DFT results

r2SCAN shifted to the HSE06 gap gives CuLi2H3 (C2/c) a photon energy at which the direct absorption coefficient reaches 1 μm⁻¹ of 3.09 eV, a computed onset–gap separation (E_onset − E_gap) of 0.32 eV, a photon energy at which the direct absorption coefficient reaches 10 μm⁻¹ of 3.39 eV, a direct-transition absorption coefficient α(589 nm) of 0.00 per μm and a maximum theoretical PV efficiency for a 0.5-micrometer-thick absorber (direct absorption only) of 3.1 %. r2SCAN shifted to the HSE06 gap predicts that AlYO3 perovskite has a photon energy at which the direct absorption coefficient reaches 1 μm⁻¹ of 7.61 eV, a computed onset–gap separation (E_onset − E_gap) of 0.25 eV, a photon energy at which the direct absorption coefficient reaches 10 μm⁻¹ of 7.95 eV, a direct-transition absorption coefficient α(589 nm) of 0.00 per μm and a maximum theoretical PV efficiency for a 0.5-micrometer-thick absorber (direct absorption only) of 0.0 %.